Simulation summary

CdMgZn2S3Se (Cm, no. 8) was studied in hybrid DFT (HSE06) (remark: doubtful: it includes the strain energy of another functional's geometry), where its mixing enthalpy with respect to R3m CdZn3S3Se and R3m CdMg3S3Se equals 4.592 meV per atom.